interstitial carbon at an asymmetric 22° grain boundary in hexagonal close-packed ruthenium, boundary planes (10 -9 -1 7)/(5 -11 6 7), site ranked 9 of 101 from the most stable by a learned potential, 0.84 solute atoms per nm²; r²SCAN (remark: not checked against measurements; it moved off that site as it relaxed); segregation energy from its most stable site in bulk Ru (negative if bound) -1.57 eV
tetragonal (P42/nmc) ZrO2 with Y on 12.5% of the cation sites and compensating vacancies on 3.12% of the O sites, with the dopants filling adjacent cation planes in turn, normal to the polar phase's a axis, stress-free, Zr28Y4O62 cell; PBEsol; shortest edge of the pseudocubic cell 5.099 Å; middle edge of the pseudocubic cell 5.126 Å; longest edge of the pseudocubic cell 5.156 Å
holes self-trapped as a peroxide in the +2 charge state in amorphous indium zinc oxide (In:Zn atomic ratio 1:3), on atoms within a few Å of an O site at the top of the valence band, originally bonded to Zn at 1.98 Å, Zn at 1.98 Å, In at 2.07 Å, Zn at 2.14 Å; HSE06 (remark: a learned potential made the glass; not checked against measurements, and a related check on crystals missed; a single hole may be bound too weakly; one site in one model); effective correlation energy U -0.81 eV
silicon (Si), manganese interstitial, with the pure elements as reservoirs; rev-vdW-DF2 with HSE06 band edges (remark: a lower state may be missing; not checked against measurements); formation energy with Fermi level in mid gap 1.61 eV; most stable charge with Fermi level in mid gap 0.00 e
H3PO4-promoted aqueous-phase hydrolysis of the Si-N linkage in the Si(OH)3-NHBH2 cluster representing SiBN, 3 further explicit waters, etchant at 1 mol/L, direct path with no adduct; ωB97M-V/SMD//B3LYP-D4 (remark: this method missed its lab check); electronic energy of the reactant complex relative to the separated reactants -46.5 kJ/mol; electronic energy of the transition state relative to the separated reactants (Si-O forms and Si-N breaks) 26.7 kJ/mol; electronic energy of the product complex relative to the separated reactants -77.8 kJ/mol
a free-standing (001) film of 6 cation layers cut from tetragonal (P42/nmc) HfO2, indexed on a 3.6 × 3.6 × 5.2 Å cell, with 2 H2O taken up on each face per 25 Å² cell; r2SCAN+rVV10 (remark: this method missed its lab check; the film left that phase as it relaxed, and what it became depends on the search); energy change from the bare film (per H2O taken up, negative if favorable) -1.697 eV
amorphous Ta2O5 surface with an OH density of 4.7 nm⁻², full inhibitor layer of butanethiol (bound by BuSH + OH* → C4H9S* + H2O), 1.27 nm² cell, 3.1 molecules per nm²; r2SCAN+rVV10 (remark: one patch of a glass that a learned potential made; the full layer is unfavourable at 200 °C and 100 Pa; the slab has a lower form); diameter of the widest opening once the most weakly held molecule is removed 3.6 Å; fraction of the surface covered by the molecules' van der Waals spheres 0.87; diameter of the widest opening 2.2 Å; mean height of the molecules' top atoms above the surface 3.6 Å
amorphous gallium zinc oxide with an atomic Ga:Zn ratio of 1:1, O atom (of a hydroxyl; neighbours Zn at 1.97 Å (which has 4 O), Zn at 1.98 Å (4 O), Zn at 2.26 Å (4 O); H at 0.973 Å; 0.97 Å from the defect) at interstitial H (charge -1; as a hydroxyl; nearest metals Zn at 2.5 Å, Ga at 2.6 Å, Zn at 2.6 Å, Zn at 2.6 Å and Zn at 2.6 Å); r2SCAN ΔSCF (remark: a learned potential made the glass; it may ionize in a larger cell; metals trap two of the electrons, and in HSE06 such forms are almost never as stable as charge +1; includes a lasting rearrangement of the glass; without the cell's charged background, about 0.2 eV higher per unit of positive charge); core-level O 1s binding-energy shift (relative to its element's mean in the defect-free film) 1.22 eV